Simulation summary

1. NiTi<sub>2</sub>O<sub>5</sub> in Cmcm, (001) facet, 4.9 Å thick film: r2SCAN meta-GGA specific surface energy 1.5 J/m^2
2. LaAg<sub>2</sub>SnGe in I4mm, (100) facet, 8.8 Å thick film: r2SCAN meta-GGA specific surface energy 1.1 J/m^2
3. GaAl<sub>2</sub>N<sub>3</sub> in C2/m, (100) facet, 12.3 Å thick film: DFT (PBEsol) specific surface energy 1.3 J/m^2
4. RbLi2F3 in Immm, (100) surface, 9.6 Å film: SevenNet-l3i5 (machine-learned potential) specific surface energy 0.4 J/m^2
5. CaNbO<sub>3</sub> in R3c, (11-20) facet, 11.1 Å thick film: HSE06 hybrid DFT (remark: doubtful: it includes the strain energy of another functional's geometry) specific surface energy 1.1 J/m^2
6. NbSi<sub>2</sub>C<sub>3</sub> in Imm2, (010) facet, 9.7 Å thick film: HSE06 hybrid DFT (remark: doubtful: it includes the strain energy of another functional's geometry) specific surface energy 1.8 J/m^2
7. Mg<sub>2</sub>Pd<sub>2</sub>In<sub>3</sub> in C2/m, (100) facet, 4.6 Å thick film: DFT (PBEsol) specific surface energy 1.0 J/m^2
8. Al<sub>2</sub>BAs<sub>3</sub> in Imm2, (010) facet, 11.4 Å thick film: LAK (remark: doubtful: it includes the strain energy of another functional's geometry) specific surface energy 1.1 J/m^2
9. NbW<sub>2</sub>Mo<sub>3</sub> in Cmmm, (010) facet, 14.2 Å thick film: PET-MAD-S 1.6 (machine-learned potential) specific surface energy 3.8 J/m^2
10. CaNi<sub>2</sub>P<sub>4</sub> in Fddd, (010) facet, 11.5 Å thick film: HISS (remark: doubtful: it includes the strain energy of another functional's geometry) specific surface energy 1.0 J/m^2
11. Sr<sub>2</sub>ZrO<sub>4</sub> in Pbam, (010) facet, 5.1 Å thick film: HSE06 hybrid DFT specific surface energy 1.2 J/m^2
12. Ni<sub>4</sub>Au<sub>2</sub>Sn<sub>7</sub> in C2/m, (100) facet, 6.6 Å thick film: HSE06 hybrid DFT (remark: doubtful: it includes the strain energy of another functional's geometry) specific surface energy 0.9 J/m^2
13. La<sub>6</sub>NiSn<sub>2</sub> in Fm-3m, (111) facet, 5.9 Å thick film: r2SCAN meta-GGA specific surface energy 0.6 J/m^2
14. FePd<sub>2</sub>Ni<sub>6</sub> in C2/m, (100) facet, 10.2 Å thick film: HSE06 hybrid DFT (remark: doubtful: it includes the strain energy of another functional's geometry) specific surface energy 1.7 J/m^2
15. NaLiBe<sub>2</sub>As<sub>2</sub> in P-3m1, (11-20) facet, 7.6 Å thick film: sX-LDA (remark: doubtful: it includes the strain energy of another functional's geometry) specific surface energy 0.7 J/m^2
16. InP (indium monophosphide) in P4<sub>2</sub>/mnm, (100) facet, 17.9 Å thick film: DFT (PBEsol) specific surface energy 0.5 J/m^2 [experimental value: InP (F-43m): surface energy 0.86 J/m² ((110) face, fracture surface energy)]
17. NbRu<sub>6</sub>Al<sub>5</sub> in Immm, (001) facet, 12.7 Å thick film: DFT (PBEsol) specific surface energy 2.5 J/m^2
18. ZrGa<sub>2</sub> in Cmmm, (010) facet, 6.4 Å thick film: PET-OMat-S (machine-learned potential) specific surface energy 1.2 J/m^2
19. ordered Hf<sub>0.5</sub>Zr<sub>0.5</sub>Ga in I4<sub>1</sub>md, (110) facet, 6.8 Å thick film: MACE-MPA-0 (machine-learned potential) specific surface energy 1.5 J/m^2
20. Zr2PbC in P63/mmc, (11-20) surface, 5.1 Å film: vdW-DF (remark: doubtful: it includes the strain energy of another functional's geometry) specific surface energy 1.7 J/m^2
21. ScAuSn in P63mc, (10-10) surface, 7.8 Å film: DFT (PBEsol) specific surface energy 1.5 J/m^2
22. Y<sub>2</sub>Pt<sub>6</sub>P in R-3m, (0001) facet, 5.7 Å thick film: HSE03 (remark: doubtful: it includes the strain energy of another functional's geometry) specific surface energy 1.0 J/m^2
23. Ba<sub>5</sub>Mg<sub>4</sub>In<sub>4</sub> in C2/m, (101) facet, 14.1 Å thick film: r2SCAN+SOC (remark: doubtful: it includes the strain energy of another functional's geometry) specific surface energy 0.6 J/m^2
24. Mg<sub>3</sub>Zn<sub>3</sub>S<sub>5</sub>Se in Cm, (010) facet, 17.7 Å thick film: DFT (PBEsol) specific surface energy 0.6 J/m^2
25. WPd5Cu4 in P4/mmm, (110) surface, 5.9 Å film: SG4 (remark: doubtful: it includes the strain energy of another functional's geometry) specific surface energy 2.1 J/m^2
26. CaLaAgTe3 in P21/m, (010) surface, 6.5 Å film: DFT (PBEsol) specific surface energy 0.7 J/m^2
27. BaCoRhGe<sub>2</sub> in I-4m2, (100) facet, 8.1 Å thick film: r2SCAN meta-GGA specific surface energy 1.2 J/m^2
28. Ni<sub>2</sub>CuIn<sub>2</sub> in P-3m1, (10-10) facet, 14.3 Å thick film: r2SCAN meta-GGA specific surface energy 1.6 J/m^2
29. In<sub>3</sub>Al<sub>2</sub>AsSb<sub>4</sub> in C2, (100) facet, 14.9 Å thick film: r2SCAN meta-GGA specific surface energy 0.7 J/m^2
30. LaCu3P2 in C2/m, (100) surface, 19.8 Å film: DFT (PBEsol) specific surface energy 1.6 J/m^2
31. ordered TiTa<sub>0.5</sub>Nb<sub>1.5</sub> in P-1, (001) facet, 13.8 Å thick film: r2SCAN meta-GGA specific surface energy 2.3 J/m^2
32. ordered LaP<sub>0.8</sub>Sb<sub>0.2</sub> in C2/m, (100) facet, 6.2 Å thick film: HSE06 hybrid DFT (remark: doubtful: it includes the strain energy of another functional's geometry) specific surface energy 1.5 J/m^2